| crystal | system | method | remark | net atomic charge on the attacked As (Bader) [e] | Bader charge on the leaving Se atom [e] |
|---|---|---|---|---|---|
| non-crystalline As2Se3 | reaction As-Se + H2O → As-OH + H-Se of one molecule with one As-Se bond, one typical site, d(As–Se) = 2.43 Å, ∠As–Se–As = 98°, attacked As coordination 3 Se, leaving Se coordination 2 As, molecule not yet present | r²SCAN+rVV10 | a learned potential made the glass | 0.55 | -0.38 |